formula	case	theory	remark	result
a free-standing (112) film of 8 cation layers cut from tetragonal (P42/nmc) ZrO2	indexed on a 3.6 × 3.6 × 5.2 Å cell, with 3 × (O added as a peroxide) on each face per 37 Å² cell	PBEsol on r²SCAN+rVV10 geometries	not checked against measurements; the bare film is only metastable	ΔE per O added as peroxide (from bare film + O2, ΔE < 0 favourable) 0.203 eV
substrate-free HfO2 film 6 cation layers thick, cut parallel to the (100) plane of the antipolar Pbca crystal	H2O adsorbed on both surfaces at 4 per 26 Å² each, indexed to lattice parameters 10.0, 5.2 and 5.0 Å	HSE06 on r²SCAN+rVV10 geometries	the same calculation in r2SCAN+rVV10 missed its lab check; the bare film is only metastable	mean H2O uptake energy per molecule, relative to the adsorbate-free film (negative if downhill) -1.064 eV
a free-standing (100) film of 6 cation layers cut from polar orthorhombic (Pca21) Hf0.5Zr0.5O2	polar axis c, Hf and Zr in alternate planes, with 4 H2O taken up on each face per 26 Å² cell	r²SCAN+rVV10	this method missed its lab check; the bare film is only metastable	mean H2O uptake energy per molecule, relative to the adsorbate-free film (negative if downhill) -1.176 eV